crystal	case	method	remark	core-level O 1s binding energy (from the vacuum level of the adsorbate-free surface, calibrated to one measured line) [eV]	core-level O 1s binding-energy shift (relative to the substrate's own line) [eV]
hydroxylated α-cristobalite SiO2(101) (single silanols, 4.9 OH/nm²)	O atom (in C6H19HfInN3O2; bonded to H and In; accepting an H bond from O) of the adsorbed product of the step In-O-H* + Hf(NMe2)4 → In-O-Hf(NMe2)3* + HNMe2 (earlier: InMe3 binds at O-H and loses Me as CH4, then H2O replaces the grafted group's Me with OH, releasing CH4 (twice)), coverage 0.61 per nm²	HSE06 ΔSCF on r2SCAN+rVV10 geometries	its lab check passed, but had no case like this; the product may have lower forms	537.29	-0.66